DFT results

Task: estimate the r2SCAN+rVV10 result for Sn2SbAs [R-3m].
Answer: ΔH<sub>f</sub> 0.04 eV per atom

Task: estimate the r2SCAN+U result for KCu<sub>3</sub>Ni<sub>3</sub>Sc(P<sub>2</sub>O<sub>7</sub>)<sub>4</sub> [No. 1].
Answer: ΔH<sub>f</sub> -2.21 eV per atom

Q: What does r2SCAN meta-GGA give for aluminum tantalate [No. 109]?
A: The ΔH<sub>f</sub> is -3.17 eV per atom.

Q: What does r2SCAN+D4 give for WTe<sub>2</sub>SO<sub>12</sub> [No. 2]?
A: The ΔH<sub>f</sub> is -1.34 eV per atom.

Q: What does r2SCAN meta-GGA give for Fe<sub>4</sub>NiSb<sub>4</sub> [No. 87]?
A: The ΔH<sub>f</sub> is 0.06 eV per atom.

Task: estimate the r2SCANh result for Ag<sub>14</sub>In<sub>7</sub>Ga<sub>6</sub>IrO<sub>28</sub> [No. 147].
Answer: ΔH<sub>f</sub> -1.23 eV per atom

Task: estimate the r2SCAN meta-GGA result for Mg<sub>3</sub>Zr<sub>9</sub>O<sub>2</sub> [No. 150].
Answer: ΔH<sub>f</sub> -0.80 eV per atom

Task: estimate the r2SCAN+rVV10 result for K2Hf(PO4)2 [P-3].
Answer: ΔH<sub>f</sub> -2.88 eV per atom